Computed values

LAK on r2SCAN geometries run on In-Zn-O in the amorphous phase (In:Zn at. ratio 1:2), O atom (bonded to 1 In and 2 Zn; 3.84 Å from the defect) at interstitial H (charge -1; as H on metal; nearest metals Zn at 1.6 Å, In at 1.8 Å, Zn at 2.4 Å, Zn at 2.9 Å and Zn at 3.1 Å) (remark: such values missed their lab check; a learned potential made the glass; usually not the lowest form at this charge) finished: C_Q(¹⁷O) = 5.10 MHz
HISS run on cubic diamond (C), complex formed by substitutional Be and substitutional O, spin state with total moment 1 μB for defect charge -1 and 0 μB for defect charge -2 (remark: this method missed its lab check) finished: double acceptor level (2-/-) above Ev = 5.09 eV, double acceptor level (2-/-) below Ec = 0.93 eV
r2SCAN+rVV10 run on amorphous SiO2 with a surface OH density of 4.1 nm⁻², gain peak (mostly the O-H stretch of hydrogen-bonded OH bonded to Si; the lower in wavenumber of 2 such) in the infrared difference spectrum (after less before, reacting groups only, field normal to the surface, 20 cm-1 line width) of the step O-H* + SiMe3(OMe) → O-SiMe2(OMe)* + CH4, computational cell 1.5 nm² in area (remark: such values missed their lab check in r2SCAN+rVV10; one small patch, and a learned potential made the glass; the product may have lower forms) finished: harmonic vibrational frequency = 3189 cm⁻¹
r2SCAN run on Al segregant at the N-terminated Ir(111)/WC-type TaN(0001) coincidence interface, areal solute density 1/1.02 nm⁻², commensurate 16:13 surface cells, θ = 13.9°, ε(TaN) = 2.7%, 2.7% (remark: this method missed its lab check; an idealized interface, with no sites tried inside the TaN; the fracture surfaces are metastable) finished: Rice-Wang embrittlement energy per solute atom, signed negative for embrittlers and positive for cohesion enhancers, solute ending up on the TaN fracture surface = 0.65 eV, ΔW_sep (solute on the TaN fracture surface) = 0.10 J/m²
CCSD(T)//ωB97X-D3(BJ) run on gas-phase dissociative ionization e⁻ + ScEt2(NH2) → ScEt(NH2)⁺ (rearranged) + C2H5 + 2 e⁻ (remark: not checked against measurements) finished: thermochemical threshold at 0 K = 8.52 eV
r2SCAN on HSE06 geometries run on beta-Ga2O3, complex formed by a Ca-for-Ga substitution and a Zn-for-Ga substitution, charge -1, spin 1/2, on the Ga site with 4 O at a mean 1.84 Å and the Ga site with 6 O at a mean 2.00 Å, about C1 symmetry, nucleus: O with 1 Ga at 1.86 Å, 1 Zn at 1.97 Å and 1 Ca at 2.24 Å, with the most spin (remark: in a test radical the isotropic part was over 25% off the all-electron value) finished: ¹⁷O Fermi contact term = -96.7 MHz, A_dip(¹⁷O) (A∥ = A_iso + 2A_dip) = -109 MHz
BEEF-vdW on rev-vdW-DF2 geometries run on bare NiAl(110), ordered monolayer of the alkyne C10H18 (R-C≡CH → RCC* + ½ H2, R = octyl), 3.46 molecules per nm², 2 per cell (remark: not checked against measurements) finished: reaction energy per molecule relative to the uncoated surface and gas-phase molecules (negative = favorable) = -1.09 eV, bare-substrate work function = 4.89 eV
r2SCAN run on V_O containing one H in a-SnO2 (remark: a learned potential made the glass; not checked against measurements; in r2SCAN it would probably ionise first at some sites) finished: σ over sites of the lowest single-hop barrier for metal-bonded H to hydroxyl, charge +1 = 0.45 eV, standard deviation of the minimum single-jump activation energy across sites (H hopping among metals, charge +1) = 0.80 eV
HSE06 on r2SCAN geometries run on amorphous In-Ga-Zn oxide (In:Ga:Zn = 3:2:1), Zn atom (bonded to 4 O at 1.93 to 2.02 Å) (the higher in coupling of 2 such), defect-free, quenched sample 7 (remark: such values missed their lab check; a learned potential made the glass) finished: C_Q(⁶⁷Zn) = 25.5 MHz
PBEsol run on (111) MgO/ZnO superlattice in the rock-salt structure, 1:1 cation layers per repeat, no external stress (remark: not checked against measurements) finished: total energy referenced to 0.5 NaCl-type MgO plus 0.5 wurtzite-type ZnO = 105.5 meV per formula unit
HSE06-D3(BJ)//r2SCAN+rVV10 run on α-AlF3(01-12) with one added AlF3 unit, ligand transfer F* + Al(NMe2)3 → NMe2* + AlF(NMe2)2, which hands NMe2 to the added Al atom (originally bonded to 5 F), 1.92 nm² cell (remark: r2SCAN+rVV10 missed its lab check on barriers; a lower path may exist; no saddle was found; the barrier may be largely the molecule's release from another site; the product has a lower form) finished: activation energy Ea, referenced to the adsorbed state = 2.70 eV
r2SCAN ΔSCF on HSE06 geometries run on Si3N4/Al0.25Ga0.75N (polar faces), Al atom (bonded to 4 N at 1.80 to 2.00 Å; 1.8 Å from the defect's centre; 1.3 Å into the Al0.25Ga0.75N from the interface at the N face (000-1) of Al0.25Ga0.75N) at an N dangling bond (backed by two Al and one Ga) (charge -1; 0.9 Å into the Al0.25Ga0.75N from the interface at the N face (000-1) of Al0.25Ga0.75N) in a stack (remark: atoms' shifts narrowly missed their lab check; one small model of the interface; the frozen core made Al's shifts 12% off in test molecules) finished: Al 2p core-level shift relative to the mean binding energy inside defect-free Al0.25Ga0.75N = -0.40 eV